Calculations on HgO6Rb2Te2 [No. 166] with Meep, on r2SCAN with the gap of HSE06 yield a metalens zone efficiency at 532 nm of 21.1 %.

Calculations on B2BaO7Sb2 [No. 176] with Meep, on r2SCAN+rVV10 with the gap of HSE06 yield a metalens zone efficiency at 532 nm of 38.2 %.

With Meep, on r2SCAN with the gap of HSE06, we obtain for N2SrTi [No. 129] a metalens zone efficiency at 532 nm of 23.3 %.

With Meep, on r2SCAN with the gap of HSE06, we obtain for HgMg3Te4 [No. 215] a metalens zone efficiency at 532 nm of 28.2 %.

With an index that was given by hand, we obtain for BaLaCuTe3 [Pnma] (gap: HSE06, wavelength: 532, pitch: 239, height: 266) (remark: with an index that was given by hand) a metalens zone efficiency at 532 nm of 21.5 %, an index of refraction of the film at 532 nm of 3.22 and an Im(ñ) of the film at 532 nm of 0.30.

Calculations on BaSb2O6 [P-31m] with Meep, on r2SCAN with the gap of HSE06 yield a metalens zone efficiency at 532 nm of 17 %.

With Meep, on r2SCAN with the gap of G0W0@r2SCAN, we obtain for AgMg2GaSe4 [I-42m] (gap: G0W0, wavelength: 532, pitch: 239, height: 266) a metalens zone efficiency at 532 nm of 52 %.

Calculations on Mg2ZnSeS2 [Cmc21] with Meep, on r2SCAN with the gap of HSE06 yield a metalens zone efficiency at 532 nm of 38.8 %.

Calculations on N2NaTa [No. 166] with Meep, on r2SCAN with the gap of HSE06 yield a metalens zone efficiency at 532 nm of 79.9 %.

Calculations on BBaS3 [No. 14] with Meep, on r2SCAN+rVV10 with the gap of HSE06 yield a metalens zone efficiency at 532 nm of 35.7 %.

With Meep, on r2SCAN with the gap of HSE06, we obtain for ilmenite-type O3TiZn [No. 148] a metalens zone efficiency at 532 nm of 43 %.

Calculations on Bi4CaO9 [No. 36] with Meep, on r2SCAN with the gap of HSE06 yield a metalens zone efficiency at 532 nm of 29.5 %.